Calculated properties

Formula	Symmetry	System	Theory	Remark	Result
rhombohedral NbTaLiNaO6	R3, #146	neutral Li self-interstitial (Li_i), 40 atoms/cell	HSE03	doubtful: the moment doesn't fit the electron count, so bands are partly filled on this k-mesh	theoretical widest gap near the Fermi level 3.760 eV; theoretical gap between filled and empty levels 0.000 eV; net spin moment of the cell 0.750 μB; largest spin moment on one atom 0.123 μB
orthorhombic PdPtTi2Si2	Pmn2_1, #31	-	RPBE	-	theoretical band gap 0.0 eV
rhombohedral HfTiCN	R3m, #160	-	GGA-PBE	-	lattice constant a 3.156 Å; lattice constant c 15.40 Å
Mg2Zn3O5	Cm	Ga substituting for Zn (site 2 of 3), 1 in 9	GGA-PBE	-	substitution energy 0.0 eV